Simulation summary

Within AM05, P_{N} (next to 3 Mg, 1 Ti and 2 Zr) in monoclinic ordered MgZr0.5Ti0.5N2 (P2/m) (1 in 16) (remark: doubtful: it includes the strain energy of another functional's geometry) is found to have a substitution energy E_sub of 3.83 eV. Within r2SCAN meta-GGA, Ge_{Al} in orthorhombic YAlC (Cmcm) (1 in 12) is found to have an electronic DOS in a window of about ±0.4 eV centered on the Fermi energy of 0.183 states/eV per atom. The (11-20) face of hexagonal RuO3 (P6322) (7.1 Å film) was studied in r2SCAN meta-GGA, where its electronic DOS in a window of about ±0.2 eV centered on the Fermi energy equals 0.558 states/eV per atom. Within HSE06 hybrid DFT, a neutral Xe interstitial in Sr2Cu4GaSn3 (P-4m2) (30-atom cell) is found to have an electronic DOS in a window of about ±0.4 eV centered on the Fermi energy of 0.289 states/eV per atom. Within DFT (PBEsol), Sn_{As} in cubic Cu3AsS4 (P-43m) (1 in 4) is found to have a substitution energy E_sub of -1.12 eV. Within r2SCAN meta-GGA, Se substituting for S in Ag2HgGeSTe3 (Cm) (1 in 4) is found to have a substitution energy E_sub of 0.08 eV. orthorhombic RbK2V3Cl18 (Imm2) was studied in DFT (PBEsol), where its atomic volume equals 27.9 A^3/atom. Within GW (G0W0 from PBEsol), monoclinic ordered GaSe0.375S0.625 (Cm) is found to have a calculated E_gap of 2.00 eV.